Computed values

Co4Ru2OsGa5 in No. 123 by DFT (r2SCAN) => mass per unit volume 10.93 g cm⁻³, energy above the convex hull of competing phases 98 meV/atom, E_coh 4.64 eV per atom, density of states at the Fermi level 0.27 per eV per atom
NaCa2Ta3O10 in P21 by DFT (r2SCAN) => computed band gap Eg 3.32 eV
Zr8B6N4Te in P-6m2, rich: N by DFT (r2SCAN) => surface energy of the easiest face's energetically favored termination at the upper limit of the N chemical potential 0.30 J/m^2, work function Φ for the most stable facet and termination at the N-rich limit 4.48 eV
Zr8O3N2 in No. 12 by DFT (r2SCAN) => cell volume per atom 14.8 Å³ per atom
NaRhPtSi in No. 63 by DFT (r2SCAN) => ΔHf -0.62 eV per atom
PaP2 in No. 129 by DFT (r2SCAN) => ΔHf -1.16 eV per atom
Mg13AlTe7Se7 in No. 146 by HSEsol => cell volume per atom 29.0 Å³ per atom
Sr10CoFe4Mo5O30 in No. 2 by r2SCAN+U => incompressibility 142 GPa
Pt5Au3Zn4 in No. 10 by DFT (LDA) => ΔHf -0.33 eV per atom
CsAlMo2O8 in No. 164 by r2SCAN+rVV10 => incompressibility 42 GPa
LiCu5Mg3Zn4Al4Se16 in No. 1 by DFT (r2SCAN) => magnetic moment per atom 0.00 μB/atom
Hf10TaNbSi20As4 in No. 2 by DFT (r2SCAN) => mass per unit volume 8.20 g cm⁻³, energy above the convex hull of competing phases 34 meV/atom, E_coh 5.67 eV per atom, density of states at the Fermi level 0.18 per eV per atom